DFT results

According to r2SCAN+rVV10, AuVP2Se6 in P1, #1 has a formation energy per atom of -0.31 eV atom⁻¹.
At the the study of a defect (r2SCAN, against HSE06's band edges, with one trapped carrier's self-interaction removed) level, P replacing Mo (P_Mo) in Cu4Mo5O17 in P-1, #2 shows a defect formation enthalpy at mid-gap EF under the growth conditions most favourable to the defect of 1.29 eV.
According to r2SCAN meta-GGA, the (1 0 1) surface plane of Na2BaGeO4 in I-42m, #121 has a surface energy σ of 0.74 J m⁻².
According to GW (G₀W₀@r2SCAN), Ca2Zr3O8 in C2/m (start: r²SCAN) has a calculated electronic band gap of 6.15 eV.
According to r2SCAN meta-GGA, Ba2Lu2O5 in Ima2, #46 has a density of 7.31 g/cm^3, a ΔE vs. competing phases of 36 meV per atom and a cohesive energy per atom of 6.36 eV atom⁻¹.
According to HSE06 hybrid DFT, Na2Ni(C3H2O3N3)4·6H2O in P-1, #2 has a calculated electronic band gap of 4.80 eV.
According to r2SCAN meta-GGA, the (0 1 0) surface plane of TlMg16Ga7P8N32 in Cm, #8 has a surface energy σ of 1.93 J m⁻².
At the HSE06 hybrid DFT level, Sr3Sn2O7 in Cmcm, #63 shows a calculated min. direct gap of 4.26 eV, a calculated SOC-corrected band gap of 4.14 eV, a density of 5.99 g/cm^3 and a ΔE vs. competing phases of 2 meV per atom.